LuRhAl in Pnma was studied in r2SCAN, where its volume equals 18.2 Å³ per atom.
Sc17HfZr7Al15C32 in Cm was studied in r2SCAN, where its calculated density equals 4.40 g/cm^3, its energy above the convex hull of competing phases equals 34 meV/atom, its cohesive energy of the solid equals 6.38 eV atom⁻¹ and its D(EF) equals 0.11 per eV per atom.
Within r2SCAN+rVV10, BaIr2Sb2 in C2/c is found to have a modulus of rigidity of 27 GPa and a Young's modulus of 72 GPa.
Within r2SCAN, CuScHf2N4 in P-3m1 is found to have a formation enthalpy of -1.62 eV atom⁻¹.